Calculated properties

r2SCAN ΔSCF on r2SCAN+rVV10 geometries predicts that a surface Hf atom (bonded to 6 O, and to F of the adsorbate; 1.2 Å below the adsorbate-free surface's top heavy atom; one of 3 alike) beside reacted MoF6 (split into F5Mo (on Hf and O) and F (on Hf)) on clean monoclinic HfO2(-111) surface (coverage 0.76 per nm²) (remark: its lab check passed, but had no case like this; its calibration, in a metal, may not carry over; other products may be lower; less sure for a transition metal in a compound) has a Hf 4f7/2 core-level binding energy (CLBE, from the surface's pre-adsorption vacuum level, aligned to one measured peak) of 21.62 eV.